Computed values

Compound  Symmetry  Theory  Aggregate shear-wave velocity VS [km s⁻¹]  Debye temperature ΘD from the average sound velocity [K]
Ga2Al2BiSb3  C2  PET-MAD-S 1.6 (machine-learned potential)  2.234  238.3
K2CsI2Br  Immm  GGA-PBEsol  1.305  122.6
Mg10GdY  C2/m  MACE-MPA-0 (machine-learned potential)  2.646  301.5
TaNb5N6  P-6  PET-OMat-S (machine-learned potential)  4.317  629.8
Sc2Zr2CoNiZn2  I4mm  PET-OMat-S (machine-learned potential)  2.484  320.2
Hg3MgZn3Se7  P1  PET-OMat-S (machine-learned potential)  1.779  197.9
Li3MgLa2Pd4  C222  PET-MAD-S 1.6 (machine-learned potential)  1.714  211.8
ReMoB2  Amm2  HSE06  3.732  575.3
BiSb3Ge2O10  P1  GGA-PBEsol  2.277  310.2
Al2PNbO8  Cmmm  GGA-PBEsol  5.539  875.4
ordered AlP0.25As0.5Sb0.25  I-4  GGA-PBEsol  3.229  372.5
ordered Rb1.5K1.5TeF  Fmmm  PET-MAD-S 1.6 (machine-learned potential)  1.937  203.5